{"compound": "Ni2RuIr2", "space_group": "Immm", "method": "r2SCAN + SOC", "orbital contribution to the Ni magnetic moment with spins oriented along the a axis [Bohr magnetons]": 0.019, "orbital contribution to the Ru magnetic moment with spins oriented along the a axis [Bohr magnetons]": -0.018, "orbital contribution to the Ir magnetic moment with spins oriented along the a axis [Bohr magnetons]": 0.027, "μ_orb of Ni (spins ∥ b) [Bohr magnetons]": 0.028, "μ_orb of Ir (spins ∥ b) [Bohr magnetons]": 0.044}
{"compound": "Nb2Fe3Ir", "space_group": "P63/mmc", "method": "r2SCAN + SOC", "anisotropy constant K [MJ/m³]": -7.07, "MCA energy [meV per magnetic atom]": -1.3}
{"compound": "CrCo3Ni", "space_group": "P-1", "method": "r2SCAN + SOC", "Cr orbital magnetic moment (spin quantization axis along [0.61 1 −0.13]) [Bohr magnetons]": -0.004, "Ni orbital magnetic moment (spin quantization axis along [0.61 1 −0.13]) [Bohr magnetons]": 0.034, "Cr orbital magnetic moment (spin quantization axis along [1 0.49 0.69]) [Bohr magnetons]": -0.004, "Ni orbital magnetic moment (spin quantization axis along [1 0.49 0.69]) [Bohr magnetons]": 0.032}
{"compound": "La3Si3Cl2", "space_group": "C2/m", "method": "r2SCAN + SOC", "remark": "The undoped crystal's own electrons and holes change the coefficient by 10 μV/K or more up to 10²¹ per cm³ at 300 K, up to 10²¹ at 600 K and up to 10²¹ at 900 K, and the second set's often at heavier doping and lower temperature too. Those values, of which some even have their sign reversed, hang on the overlap, and on giving electrons and holes the same relaxation time. r2SCAN can close a real gap. HSE06 gives these bands no gap", "σ/τ (no doping, second principal direction, T = 600 K) [×10¹⁸ per Ω m s]": 38}
{"compound": "K3Ho3NpS8", "space_group": "R-3m", "method": "r2SCAN+rVV10", "remark": "4f levels left out", "theoretical band gap with SOC [eV]": 1.33}
{"compound": "YbAu4", "space_group": "I4/m", "method": "r2SCAN", "electric field gradient V_zz at Au [×10²¹ V/m²]": -7.50, "quadrupole asymmetry parameter for gold": 0.47, "Au NQCC (absolute value) [MHz]": 99.1, "highest pure quadrupole resonance frequency of gold [MHz]": 51.4}
{"compound": "P42/mnm RuIn3(100) on I-43d Sc4C3(100)", "method": "r2SCAN+rVV10", "potential step due to the interface dipole [eV]": 1.24}
{"compound": "Co4Ni3", "space_group": "Immm", "method": "r2SCAN + SOC", "anisotropy constant K [MJ/m³]": 0.070, "MCA energy [meV per magnetic atom]": 0.0047, "anisotropy field B_a [T]": 0.12, "magnetic hardness parameter κ": 0.20, "theoretical (BH)_max [kJ/m³]": 129}
{"compound": "V5S8", "space_group": "P312", "method": "r2SCAN+rVV10", "elastic constant C44 [GPa]": 40.4}
{"compound": "FeAs4", "space_group": "C2/m", "system": "electrons in the conduction band", "method": "HSE06 + SOC", "Seebeck coefficient at room temperature and a carrier concentration of 1e+18 cm⁻³ [uV/K]": -428, "Seebeck coefficient at room temperature and a carrier concentration of 1e+19 cm⁻³ [uV/K]": -253, "Seebeck coefficient at room temperature and a carrier concentration of 1e+20 cm⁻³ [uV/K]": -126, "Seebeck coefficient at room temperature and a carrier concentration of 1e+21 cm⁻³ [uV/K]": -36}
{"compound": "La6PdSb2", "space_group": "P-62m", "method": "r2SCAN+rVV10", "Sb NQCC (absolute value) [MHz]": 11.2, "highest pure quadrupole resonance frequency of antimony [MHz]": 3.26}
{"compound": "KNdTe2", "space_group": "R-3m", "method": "r2SCAN + SOC", "intrinsic Seebeck coefficient at 600 K [uV/K]": -54}